Calculated properties

When COOH* → CO* + OH* on Ir(111) is calculated with optB88-vdW//rev-vdW-DF2 (remark: the same calculation in rev-vdW-DF2 missed its lab check), the forward activation barrier from the adsorbed reactant is 0.42 eV.
We ran detailed balance with unit sticking on rev-vdW-DF2 on HCl(ads) on Mo₅Si₃(110) with Si termination (remark: this method missed its lab check on binding energies) and found that its log10(kd/s⁻¹) for desorption at 200 °C is 11.7, its log10(kd/s⁻¹) for desorption at 300 °C is 12.0 and its log10(kd/s⁻¹) for desorption at 400 °C is 12.2.
We ran r²SCAN+rVV10//rev-vdW-DF2 on Mo((CH3)3CNH2)N adsorbed on Mo/N-terminated β-Mo2N(001) (remark: the same calculation in rev-vdW-DF2 missed its lab check) and found that its energy of formation from Mo(s), CH₄(g), NH₃(g) and H₂(g) is 2.37 eV.
When the gas-phase dissociation RuBr2(CO)2⁻ → RuBr(CO)2⁻ + Br is calculated with ωB97M-V//ωB97X-D3(BJ) (remark: not checked against measurements), the dissociation energy at 0 K is 3.01 eV.
We ran r²SCAN+rVV10//PBE0-D3(BJ) on the gas-phase reaction SiCl2(CH3)2 → C2H6 + SiCl2 (remark: not checked against measurements) and found that its reaction enthalpy at 298 K is 230.5 kJ mol⁻¹.
We ran PBEsol ΔSCF on r²SCAN+rVV10 geometries on an F atom (bonded to Ta; one of 3 alike) of intact adsorbed TaF5 on bare Rh(111) surface (adsorbate coverage of 1.01 per nm²) (remark: its lab check passed, but had no case like this) and found that its F 1s core-level binding energy relative to EF (calibrated against one experimental peak) is 684.33 eV.
When the gas-phase reaction BaI2 → BaI + I is calculated with a collision-limit estimate on ωB97M-V//PBE0-D3(BJ) (remark: not checked against measurements), the maximum possible log10 k∞ at 200 °C, k∞ in s⁻¹ is -24.6, the maximum possible log10 k∞ at 300 °C, k∞ in s⁻¹ is -17.6 and the maximum possible log10 k∞ at 400 °C, k∞ in s⁻¹ is -12.7.
When a freestanding 3 nm (100) film of molybdenum (space group Im-3m) (number of atomic layers: 19, T: 300 K, transport axis: [011]) is calculated with RPBE on rescaled r²SCAN geometries (remark: not checked against measurements), the Sharvin conductance per unit width with EF shifted by -0.2 eV is 33.2 G₀/nm, the Sharvin conductance per unit width with EF shifted by -0.1 eV is 30.6 G₀/nm, the Sharvin conductance per unit width with EF shifted by +0.1 eV is 31.5 G₀/nm and the Sharvin conductance per unit width with EF shifted by +0.2 eV is 34.9 G₀/nm.
We ran r²SCAN+rVV10 on the reaction H* + H* → H2(g) (recombinative desorption) with one atom from each of two neighbouring top atoms that aren't dimerised (GeH-H and GeH-H) on H-covered Si(001)-2×1, with its top two layers of Ge (A = 2.36 nm² per surface cell) (remark: not checked against measurements) and found that its reaction energy ΔEr to the isolated products is -0.05 eV, its ΔE(ads. products), pre-desorption reaction energy is -0.09 eV and its desorption energy of the gaseous product is 0.03 eV.
We ran B2GP-PLYP-D3(BJ)//ωB97X-D3(BJ) on the gas-phase ion-pair formation e⁻ + PtMe2(cod) → PtMe(cod)⁺ + CH3⁻ + e⁻ (cod: 1,5-cyclooctadiene) (remark: not checked against measurements) and found that its 0 K thermochemical limit for the reaction is 8.97 eV.
We ran r²SCAN+rVV10//rev-vdW-DF2 on Mo((CH3)3CN)2(CH3NCH2)(N(CH3)2) adsorbed on Si-terminated hexagonal MoSi2(10-11) (remark: the same calculation in rev-vdW-DF2 missed its lab check) and found that its energy of formation from Mo(s), CH₄(g), NH₃(g) and H₂(g) is 9.10 eV.
We ran r²SCAN + transition-state theory with r²SCAN vibrations on a vacant aluminum site in OsAl (space group Pm-3m) (remark: this method missed its lab check on diffusion in compounds; its lowest form is Os vacancy plus Os on Al's site; uses lower magnetic states in which it wasn't relaxed) and found that its base-10 logarithm of the defect diffusivity in cm²/s at 300 °C is -29.4.